We ran r2SCAN on monoclinic ZnGaAl2SiN5(10-3) surface (No. 4) and found that its ionization potential is 5.61 eV.
When Ba5PtAuAl18 (P4/nmm) is calculated with r2SCAN, the bulk modulus is 60 GPa.
When Mg5S6 (R-3m) is calculated with HSE06, the calculated least direct gap is 2.99 eV, the density is 2.60 g/cm³ and the energy above competing phases is 50 meV/atom.
When monoclinic Ag2Nb3O7F3(100) surface (No. 4) is calculated with HSE06, as a correction to r²SCAN+rVV10, the ionisation energy by HSE06 is 9.20 eV.
We ran r2SCAN on Ni2NbIn (Fm-3m) and found that its bulk modulus is 183 GPa.
We ran derived from HSE06, and from the study of a defect (r²SCAN, against HSE06's band edges) on the H_{i} defect in monoclinic Bi25VO40 (No. 5) and found that its formation energy of H⁺ at hydrogen's donor level is 0.90 eV.
We ran r2SCAN on Mo16Co15Ga16 (I-43m) and found that its calculated band gap is 0.00 eV.
When Ta2O5 (Pmmn) is calculated with r2SCAN, the density is 7.59 g/cm³, the energy above competing phases is 14 meV/atom and the cohesive energy is 7.38 eV/atom. Measurements on Ta2O5 (phase not stated) find a cohesive energy of 7.16 eV per atom (atomization enthalpy at 298 K, from measured heats, thermochemical cycle). Measurements on Ta2O5 (tantite) find a density of 8.45 g/cm³ (calculated from X-ray cell).
When Ba3Sb2O (Pbam) is calculated with r²SCAN+rVV10, the shear modulus is 22 GPa and the Young's modulus is 54 GPa.
When rhombohedral Na2W3S4 (No. 148) is calculated with r2SCAN, the density is 7.21 g/cm³, the energy above competing phases is 107 meV/atom and the cohesive energy is 4.98 eV/atom.
When rhombohedral Ni3Al2Si2(01-15) surface (No. 166) (no spin) is calculated with r2SCAN, the work function is 4.63 eV.
When triclinic Sb20S3F54 (No. 1) is calculated with r²SCAN+rVV10, the volume is 16.4 Å³ per atom.
We ran r2SCAN on CdSiSb2 (I-42d) and found that its calculated band gap is 0.55 eV.
When monoclinic K16CoMo7O32 (No. 6) (element: O) is calculated with r²SCAN+U, the energy of a vacancy of O in a face is -0.05 eV.
We ran r2SCAN on cubic Cu2P(111) surface (No. 225) and found that its surface energy is 0.79 J/m².
When cubic W3NiGa2C(111) surface (No. 227) (slab: large) is calculated with r2SCAN, the adsorption energy of N by r2SCAN is -1.41 eV, the adsorption energy of O by r2SCAN is -1.42 eV and the adsorption energy of N less that of O by r2SCAN is 0.01 eV.
When the (111) surface of Ni4GeAs (Pnma) (no spin) is calculated with r2SCAN, the surface energy is 1.09 J/m².
We ran PBEsol on orthorhombic V5W4S (No. 63) and found that its net moment is 0.00 μB per atom.
We ran r2SCAN on tetragonal LaCoGe (No. 129) and found that its largest atomic moment is 1.47 μB, its magnetisation is 0.00 T, its size of the spin polarisation at Fermi level is 0.00 % and its lead of parallel spins over the best other order is -40 meV per magnetic atom.
We ran r2SCAN on Ti7In2SnB6N2 (P3m1) and found that its energy of formation is -1.06 eV per atom.
When LiCuMgGeS4 (I-4) is calculated with HSE06+D3, the calculated least direct gap is 2.98 eV, the calculated band gap with spin-orbit coupling is 2.97 eV, the density is 3.22 g/cm³ and the energy above competing phases is 16 meV/atom.
We ran r²SCAN+U on MnTiV4O14 (P-3) and found that its volume is 15.9 Å³ per atom.
We ran r2SCAN on low-temperature LaIr2Si2(103) surface and found that its work function is 3.82 eV.
We ran r²SCAN, against HSE06's band edges on P on S's site in tetragonal SiS2 (I-42d) and found that its defect's donor level, below the conduction-band bottom is 3.26 eV, its defect's acceptor level, above the valence-band top is 2.17 eV, its defect's deepest level, from the nearer band edge is 2.04 eV, its peak energy of the acceptor's emission is 1.76 eV and its defect's classical barrier to capture is 1.95 eV.
We ran r2SCAN on hexagonal Mn3Co3Bi2 (No. 187) and found that its bulk modulus is 67 GPa.
We ran r²SCAN+rVV10 on orthorhombic MgRhSb(100) surface (No. 62) and found that its surface energy is 1.03 J/m².
We ran r2SCAN on orthorhombic W4CoNi4Pt3 (No. 25) and found that its density is 16.65 g/cm³, its energy above competing phases is 60 meV/atom, its cohesive energy is 6.14 eV/atom and its states at Fermi level is 0.52 per eV per atom.
We ran r2SCAN on the (10-10) surface of SrNiO2 (R-3) (no spin) (remark: perhaps lowered by a distortion) and found that its surface energy is 0.86 J/m².
When tetragonal ThRu2Si2(001) surface (No. 139) (another cut) is calculated with r²SCAN+rVV10, the surface energy is 2.06 J/m².
When hexagonal Ac2AgPO2 (No. 194) (elements: metals) is calculated with r2SCAN (remark: another defect is cheaper), the energy of the cheapest swap of two unlike atoms is 6.29 eV.
When trigonal PbTiGe4O12(10-12) surface (No. 162) is calculated with r²SCAN+rVV10, the semilocal ionisation energy is 8.12 eV and the semilocal electron affinity is 6.31 eV.
When hexagonal Rb2Si4O9 (No. 176) is calculated with r2SCAN, the calculated least direct gap is 5.94 eV.